Crystal, Symmetry, Theory, Result
Na2PbUS4, P2/m, r2SCAN, energy of formation -1.44 eV per atom
tetragonal Am2BaMn2O7, I4/mmm, r²SCAN+U, plasma frequency 2.28 eV; rms Fermi velocity 3.47 ×10⁵ m/s; resistivity times mean free path 43.8 ×10⁻¹⁶ Ω m²; lowest plasma frequency 0.07 eV; highest plasma frequency 2.79 eV; resistivity times mean free path along best axis 29.2 ×10⁻¹⁶ Ω m²
hexagonal MgYZn4, P6/mmm, r2SCAN, mean Bader charge (Y) 1.65 e; mean Bader charge (Mg) 1.56 e; mean Bader charge (Zn) -0.80 e
orthorhombic S3ScY, Pnma, r2SCAN, bulk modulus 81 GPa
orthorhombic Al2PtY, Pnma, r2SCAN, mean Bader basin volume (Y) 15.8 Å³; mean Bader basin volume (Pt) 36.3 Å³; mean Bader basin volume (Al) 11.9 Å³
monoclinic Ca6Co3O12Sc, C2, r²SCAN+U, electron density of states mass 20 m_e; effective density of conduction states at 300 K 2.3e+21 per cm³; distance to the next conduction band of its spin 0.42 eV; hole mass 12 m_e; hole density of states mass 12 m_e; effective density of valence states at 300 K 1.1e+21 per cm³
tetragonal HgTh2, I4/mcm, r2SCAN, states at the Fermi level per eV per atom of its element (Th 6d) 0.99; states at the Fermi level per eV per atom of its element (Th 5f) 0.29; states at the Fermi level per eV per atom of its element (Hg 5d) 0.034
monoclinic Bi2CaPd3, C2/m, r2SCAN, interband ε2 (0.5 eV) 70; interband ε2 (0.75 eV) 39; interband ε2 (1 eV) 26; interband ε2 (1.25 eV) 25; interband ε2 (1.5 eV) 19; interband ε2 (2 eV) 13
orthorhombic Au2BaMg10, Fmmm, r2SCAN, field gradient Vzz (Ba) 3.06 ×10²¹ V/m²; field gradient's asymmetry (Ba) 0.24; quadrupole coupling size (Ba) 17.5 MHz; highest NQR line (Ba) 8.81 MHz
SrMg2Au2Zn2, R-3m, r2SCAN, volume 21.6 Å³ per atom
trigonal Bi2Pb2Te5, P-3m1, r²SCAN+rVV10, mean Bader charge (Pb) 0.57 e; mean Bader charge (Bi) 0.74 e; mean Bader charge (Te) -0.52 e
orthorhombic Cl4CsPdRb, Pmmm, HSE06, calculated least direct gap 3.28 eV; calculated band gap with spin-orbit coupling 3.20 eV